According to r2SCAN with HSE06 band edges, La on Ba's site in NaBa3TaO6 (R-3c) (in the growth that favours it most) (remark: further charges may be stable) has a ΔE_f(q = +1) with the Fermi energy at the VBM of -3.40 eV. According to r2SCAN with HSE06 band edges, Sb on Sc's site in Ba2ScSbO6 (Fm-3m) (in the growth that favours it most) (remark: further charges may be stable) has a ΔE_f(q = 0) with the Fermi energy at the VBM of 0.97 eV. According to r2SCAN with HSE06 band edges, the point defect Pm_Ba in scheelite-type barium molybdate (in the growth environment that most promotes this defect) (remark: further charges may be stable) has a ΔE_f(q = +1) with the Fermi energy at the VBM of -3.68 eV and a ΔE_f(q = 0) with the Fermi energy at the VBM of 0.58 eV. According to r2SCAN with HSE06 band edges, the point defect P_Si in open-framework silicon (Si24) (at (0, 0.03, 0.09), Wyckoff 8f, defect E_form minimized over allowed chemical potentials) (remark: further charges may be stable) has a ΔE_f(q = +1) with the Fermi energy at the VBM of -0.06 eV and a ΔE_f(q = 0) with the Fermi energy at the VBM of 0.94 eV. According to r2SCAN with HSE06 band edges, the point defect Nb_Mo in rhombohedral Y6MoO12 (R-3) (in the growth environment that most promotes this defect) has a ΔE_f(q = 0) with the Fermi energy at the VBM of 1.09 eV and a ΔE_f(q = -1) with the Fermi energy at the VBM of 1.99 eV. At the r2SCAN with HSE06 band edges level, Ge on Hf's site in Hf3GeO8 (I-42m) (site 4d at 0 0.5 0.25, in the growth that favours it most) (remark: further charges may be stable) shows a ΔE_f(q = 0) with the Fermi energy at the VBM of 0.31 eV, a ΔE_f(q = -1) with the Fermi energy at the VBM of 5.52 eV and a ΔE_f(q = -2) with the Fermi energy at the VBM of 9.54 eV. According to r2SCAN with HSE06 band edges, the point defect Eu_Sr in cubic perovskite strontium metasilicate (in the growth environment that most promotes this defect) has a ΔE_f(q = 0) with the Fermi energy at the VBM of 0.30 eV. According to r2SCAN with HSE06 band edges, the point defect Vac_B in tetragonal Ca3BN3 (P4/mmm) (in the growth environment that most promotes this defect) has a ΔE_f(q = +1) with the Fermi energy at the VBM of 1.63 eV. According to r2SCAN with HSE06 band edges, the point defect Ga_Sr in tetragonal double perovskite Sr2GaSbO6 (in the growth environment that most promotes this defect) (remark: further charges may be stable) has a ΔE_f(q = +1) with the Fermi energy at the VBM of 0.51 eV. According to r2SCAN with HSE06 band edges, the point defect Cd_Zn in tetragonal Mg6CdZnO8 (P4/mmm) (in the growth environment that most promotes this defect) has a ΔE_f(q = 0) with the Fermi energy at the VBM of 0.90 eV. At the r2SCAN with HSE06 band edges level, Gd on Ga's site in ZnInGaO4 (R3m) (in the growth that favours it most) shows a ΔE_f(q = 0) with the Fermi energy at the VBM of 1.43 eV. At the r2SCAN with HSE06 band edges level, the point defect Ga_Nb in monoclinic gallium niobate (GaNbO4) (C2/m) (in the growth environment that most promotes this defect) shows a ΔE_f(q = +2) with the Fermi energy at the VBM of 1.14 eV, a ΔE_f(q = +1) with the Fermi energy at the VBM of 2.01 eV, a ΔE_f(q = -1) with the Fermi energy at the VBM of 5.39 eV and a ΔE_f(q = -2) with the Fermi energy at the VBM of 7.72 eV. According to r2SCAN with HSE06 band edges, S on F's site in orthorhombic BaF2 (Pnma) (site 4c at 0.47 0.25 0.83, in the growth that favours it most) (remark: further charges may be stable) has a ΔE_f(q = +2) with the Fermi energy at the VBM of -3.65 eV. At the r2SCAN with HSE06 band edges level, the point defect Nb_Ti in pre-perovskite lead titanate (I4/m) (in the growth environment that most promotes this defect) (remark: further charges may be stable) shows a ΔE_f(q = +1) with the Fermi energy at the VBM of -2.12 eV and a ΔE_f(q = 0) with the Fermi energy at the VBM of 1.19 eV. At the r2SCAN with HSE06 band edges level, Cl on O's site in GaVO4 (Cmcm) (site 8f at 0 0.24 0.03, in the growth that favours it most) (remark: further charges may be stable) shows a ΔE_f(q = +1) with the Fermi energy at the VBM of -0.70 eV. According to r2SCAN with HSE06 band edges, the point defect O_i in monoclinic aluminum niobate (in the growth environment that most promotes this defect) (remark: further charges may be stable) has a ΔE_f(q = +2) with the Fermi energy at the VBM of 0.10 eV. At the r2SCAN with HSE06 band edges level, the point defect N_O in cubic Ba2SrSeO6 (Fm-3m) (in the growth environment that most promotes this defect) shows a ΔE_f(q = +2) with the Fermi energy at the VBM of 1.41 eV. According to r2SCAN with HSE06 band edges, the point defect F_Se in monoclinic Sr2Bi2O2Se3 (C2/m) (4i site at (0.37, 0, 0.29), under the growth conditions most favorable for the defect) (remark: further charges may be stable) has a ΔE_f(q = +1) with the Fermi energy at the VBM of 0.49 eV. According to r2SCAN with HSE06 band edges, Cr on Sn's site in rutile SnO2 (P42/mnm) (in the growth that favours it most) has a ΔE_f(q = +2) with the Fermi energy at the VBM of -0.44 eV, a ΔE_f(q = +1) with the Fermi energy at the VBM of -0.25 eV and a ΔE_f(q = 0) with the Fermi energy at the VBM of 0.92 eV. At the r2SCAN with HSE06 band edges level, the point defect Hf_Ta in orthorhombic tantalum(V) nitride (Ta3N5) (Cmcm) (Wyckoff 4c, x = 0, y = 0.2, z = 0.25, at equilibrium with the competing phases the host would decompose into) shows a ΔE_f(q = +3) with the Fermi energy at the VBM of -0.87 eV, a ΔE_f(q = +2) with the Fermi energy at the VBM of 0.14 eV, a ΔE_f(q = +1) with the Fermi energy at the VBM of 1.42 eV and a ΔE_f(q = -1) with the Fermi energy at the VBM of 1.84 eV. At the r2SCAN with HSE06 band edges level, La on Ba's site in BaIn2O4 (P21/m) (in the growth that favours it most) (remark: further charges may be stable) shows a ΔE_f(q = +1) with the Fermi energy at the VBM of -2.09 eV and a ΔE_f(q = 0) with the Fermi energy at the VBM of 1.58 eV. At the r2SCAN with HSE06 band edges level, the point defect W_Ta in hexagonal Sr3Ta6Si4O26 (P-62m) (in the growth environment that most promotes this defect) (remark: further charges may be stable) shows a ΔE_f(q = +1) with the Fermi energy at the VBM of -3.30 eV and a ΔE_f(q = -1) with the Fermi energy at the VBM of 4.95 eV. At the r2SCAN with HSE06 band edges level, the point defect Si_V in triclinic Ba3(VO)2(PO4)4 (P-1) (chemical potential limit: equilibrium with host decomposition phases) shows a ΔE_f(q = +2) with the Fermi energy at the VBM of 1.37 eV, a ΔE_f(q = +1) with the Fermi energy at the VBM of 1.03 eV, a ΔE_f(q = 0) with the Fermi energy at the VBM of 2.00 eV and a ΔE_f(q = -1) with the Fermi energy at the VBM of 4.30 eV. According to r2SCAN with HSE06 band edges, Pr on Sr's site in Sr2GaNbO6 (I4/m) (in the growth that favours it most) (remark: further charges may be stable) has a ΔE_f(q = 0) with the Fermi energy at the VBM of 1.03 eV. At the r2SCAN with HSE06 band edges level, the point defect Ba_Hf in tetragonal BaHfN2 (P4/nmm) (in the growth environment that most promotes this defect) shows a ΔE_f(q = -1) with the Fermi energy at the VBM of 3.37 eV and a ΔE_f(q = -2) with the Fermi energy at the VBM of 4.76 eV. At the r2SCAN with HSE06 band edges level, Mo on Nd's site in NdMoO4Br (P-1) (site 2i at 0.1 0.36 0.23, in the growth that favours it most) (remark: further charges may be stable) shows a ΔE_f(q = +3) with the Fermi energy at the VBM of 0.31 eV and a ΔE_f(q = +2) with the Fermi energy at the VBM of 0.38 eV. According to r2SCAN with HSE06 band edges, the point defect Zn_i in tetragonal Zn3BeS4 (I-42m) (in the growth environment that most promotes this defect) (remark: further charges may be stable) has a ΔE_f(q = +2) with the Fermi energy at the VBM of -1.46 eV. At the r2SCAN with HSE06 band edges level, Cl on O's site in Ba2Sn3O8 (C2/m) (site 4i at 0.4 0 0.52, in the growth that favours it most) (remark: further charges may be stable) shows a ΔE_f(q = +1) with the Fermi energy at the VBM of -1.65 eV. According to r2SCAN with HSE06 band edges, the point defect Al_Ti in monoclinic titanium pyroarsenate (TiAs2O7) (C2/c) (in the growth environment that most promotes this defect) (remark: further charges may be stable) has a ΔE_f(q = 0) with the Fermi energy at the VBM of 1.89 eV. At the r2SCAN with HSE06 band edges level, F on O's site in wadsleyite (Mg2SiO4) (Imma) (site 4e at 0 0.25 0.78, in the growth that favours it most) shows a ΔE_f(q = +1) with the Fermi energy at the VBM of -3.38 eV, a ΔE_f(q = 0) with the Fermi energy at the VBM of 3.15 eV and a ΔE_f(q = -1) with the Fermi energy at the VBM of 9.95 eV. According to r2SCAN with HSE06 band edges, the point defect Fe_La in triclinic lanthanum disilicate (La2Si2O7) (P1) (1a (0.06, 0.53, 0.48), allowed μ_i giving the lowest defect ΔH_f) (remark: further charges may be stable) has a ΔE_f(q = 0) with the Fermi energy at the VBM of 1.47 eV. According to r2SCAN with HSE06 band edges, the point defect Cd_i in monoclinic Cd2(SO4)(OH)2 (C2/c) (in the growth environment that most promotes this defect) (remark: further charges may be stable) has a ΔE_f(q = +1) with the Fermi energy at the VBM of -0.02 eV.